Computed values

Calculations on Zr2Co12Si7 (space group P-6) with r²SCAN yield a bulk modulus of 206 GPa.